Computed values

Ta3InB2 [P63/mmc] / LDA / N(E) within ~0.4 eV of EF 0.299 states/eV per atom
D022 NbAl₃, beryllium substitutional on aluminum (Be_Al) (site 2 of 2), 1 out of 27 / HSEsol / N(E) within ~0.4 eV of EF 0.173 states/eV per atom
NbPt₆In [P4/mmm] / HSE06 / N(E) within ~0.4 eV of EF 0.197 states/eV per atom
CuNi₂AlTe₄ [I4̄] / LDA (remark: doubtful: it includes the strain energy of another functional's geometry) / formation energy 0.02 eV/atom